Simulation summary

Formula, Symmetry, Functional, ΔH_f [eV per atom], measured
tetrafluoroethylene (C2F4), "P2_1/c, no. 14", rev-vdW-DF2, -1.20, -
GaAl3Sb4 (gallium aluminum antimonide), "P-43m, no. 215", r2SCAN+rVV10, -0.23, -
LiAlSi2C3, "Cmc2_1, no. 36", r²SCAN, -0.15, -
K4Cu3O2(BO3), Pnma, r2SCAN+U, -1.53, -
CsGa3Se5, P21/c, r2SCAN+rVV10, -0.92, -
calcium metaborate (CaB2O4), "P6/mcc, no. 192", r²SCAN, -2.74, CaB2O4 (Pbcn): formation enthalpy -2027.1 kJ/mol (298 K)
Mg2RhSi2 (magnesium rhodium silicide), "C2/m, no. 12", r²SCAN, -0.50, -
Ag2Sn2Ge3P6, I-42m, r²SCAN, -0.03, -
Cs3(P2O2F10)(PF6), "P-1, no. 2", r2SCANh, -2.85, -
SnSbTe3, "R-3, no. 148", HSE, -0.12, -
Zr2CTe, "R-3m, no. 166", GGA-PBEsol, -0.94, -
Dy2Si2O7, P-1, r²SCAN, -3.52, -
TiReGe (titanium rhenium germanide), "P-62m, no. 189", r²SCAN, -0.52, -
In5Te6, R-3m, r2SCAN+rVV10, -0.40, -
NaGa(CN2)2, Pnma, r2SCAN+rVV10, -0.31, -
HfTi2Mo3Si12 (hafnium titanium molybdenum silicide), "C222, no. 21", r²SCAN, -0.47, -
ReFeB (rhenium iron boride), "Pnma, no. 62", r²SCAN, -0.20, -
AgCuB2S4, I-4, r2SCAN+rVV10, -0.37, -
NaSmGeO4, "Pnma, no. 62", HSE, -2.52, -
Au3Sn2Si3P6, "I-43m, no. 217", r²SCAN, -0.17, -
LaCdGaTiO6, Pc, r2SCANh, -2.77, -
KMn2FeO6 (potassium manganese iron oxide), "C2/m, no. 12", r2SCAN+U, -1.89, -
Y2Hf2N3 (yttrium hafnium nitride), "C2/m, no. 12", r²SCAN, -1.67, -
Ba4Ir6O19 (barium iridium oxide), "I23, no. 197", r²SCAN, -1.57, -
FePtP6 (iron platinum phosphide), "Pn-3, no. 201", r²SCAN, -0.52, -
MnRuAl2 intermetallic, "Fm-3m, no. 225", r²SCAN, -0.54, -
hafnium germanate (HfGeO4), "I4_1/amd, no. 141", r²SCAN, -2.81, -
CuFeSeS, Pmm2, r²SCAN, -0.45, -
Cu2GeO3, "Pmmn, no. 59", r2SCAN+U+rVV10, -1.06, -
Ca3Zr4TaN8 (calcium zirconium tantalum nitride), "R-3m, no. 166", r²SCAN, -1.69, -
LaSiO, "P-3m1, no. 164", r²SCAN, -2.11, -
NaAu2Tl intermetallic, "Cmcm, no. 63", r²SCAN, -0.19, -